Computed values

When Sc2Rh12P7 (space group P-6) is calculated with r²SCAN, the interband ε_2 averaged over 800–2500 nm is 26.
When Cl8K3MnNa3 (space group R-3m) is calculated with r²SCAN+U+rVV10, the computed E_g (direct) is 4.49 eV.
We ran r²SCAN+rVV10 on AgAu3Ba2Sb4 (space group P-4m2) and found that its intraband plasma frequency is 3.93 eV, its r.m.s. Fermi speed is 6.58 ×10⁵ m/s, its ρλ is 23.1 ×10⁻¹⁶ Ω m², its minimum plasma frequency is 1.98 eV, its Drude plasma energy (maximum over directions) is 4.60 eV and its electrical resistivity times electron mean free path (ρ·λ) for transport along the best axis is 17.2 ×10⁻¹⁶ Ω m².
We ran HSE06 on Fr2AgMoCl6 (space group Fm-3m) and found that its computed VBM–CBM gap is 2.81 eV.
When TiO2 (space group Pbcn) is calculated with r²SCAN, the elastic constant C44 is 112 GPa, the elastic constant C55 is 134 GPa and the elastic constant C66 is 126 GPa.
We ran r²SCAN+rVV10 on Cs4H6Pt (space group Im-3m) and found that its asymmetry parameter of the electric field gradient at H is 0.00, its size of the H NMR quadrupolar coupling C_Q is 0.083 MHz and its max. NQR freq. (H) is 0.062 MHz.
We ran r²SCAN on Cu8NO11 (space group Fmm2) and found that its theoretical density is 5.52 g/cc.
When OSSc3 (space group Cmcm) is calculated with r²SCAN, the Fermi-level DOS projected onto Sc 3d orbitals (per eV per Sc atom) is 0.60, the Fermi-level DOS projected onto O 2p orbitals (per eV per O atom) is 0.052 and the Fermi-level DOS projected onto S 3p orbitals (per eV per S atom) is 0.053.
We ran r²SCAN+rVV10 on Cl3Cs2IPd (space group Amm2) and found that its size of the I NMR quadrupolar coupling C_Q is 1045 MHz and its max. NQR freq. (I) is 313 MHz.
We ran r²SCAN on CCo2CrIn (space group P4/mmm) and found that its abs. cross section per particle volume (small sphere in water, 400–700 nm) is 16 μm²/μm³ and its abs. cross section per particle volume (small sphere in water, 700–1350 nm) is 4.9 μm²/μm³.
When AuI8Np2 (space group P-1) is calculated with r²SCAN+rVV10, the total magnetic moment per atom is 0.64 Bohr magnetons per atom.
We ran r²SCAN on GaGeY2 (space group P2_1/m) and found that its EFG V_zz (Ga) is -6.77 ×10²¹ V/m², its asymmetry parameter of the electric field gradient at Ga is 0.69, its size of the Ga NMR quadrupolar coupling C_Q is 28.0 MHz, its max. NQR freq. (Ga) is 15.1 MHz, its EFG V_zz (Ge) is -5.02 ×10²¹ V/m² and its asymmetry parameter of the electric field gradient at Ge is 0.22.